{"formula": "2H-WSe2", "case": "nitrogen substitutional on selenium (N_Se), 2H polytype, at the measured lattice, charge -1, atom: Se with 3 W at 2.54 Å and 1 N at 2.85 Å, 2.9 Å from the defect", "xc": "r2SCAN ΔSCF", "remark": "such values missed their lab check, which had only other elements", "change in selenium 3d binding energy from its perfect-crystal value [eV]": -0.55, "Se 3d initial-state CLS vs. defect-free bulk [eV]": -0.49, "final-state relaxation contribution to the Se 3d BE shift from the perfect-lattice value [eV]": -0.06}
{"formula": "Si", "case": "tin–selenium complex (Sn_Si–Se_Si), charge 0, atom: Se with 3 Si at 2.53 Å and 1 Sn at 2.70 Å, part of the defect", "xc": "PBEsol ΔSCF on r2SCAN geometries", "remark": "such values missed their lab check, which had only other elements; one k-point can split like atoms by about 0.3 eV; less sure, as charge may have moved towards the hole", "Se 3d binding energy minus that of selenium substituting for silicon in charge state 0 [eV]": -0.12}